Computed values

C14 Laves phase KAu2 in P6_3/mmc, r2SCAN-relaxed structure by HSE06 + Boltzmann transport with a constant mean free path (remark: not checked against measurements) → three-axis average of the transverse orbital MR at a field-mean free path product of 100 T nm 0.82 %, three-axis average of the transverse orbital MR at a field-mean free path product of 1000 T nm 29 %, longitudinal orbital magnetoresistance Δρ/ρ at Bℓ = 100 T nm, averaged over three axes 0.24 %, longitudinal orbital magnetoresistance Δρ/ρ at Bℓ = 1000 T nm, averaged over three axes 7.5 %